First-principles data

At the r2SCAN+rVV10 level, tetragonal HfO2 (P42/nmc) whose O sites are 1.56% vacant, uncompensated (supercell of Hf32O63, σ_ij = 0 for all components) (remark: not checked against measurements) shows a mean optical permittivity of 4.92.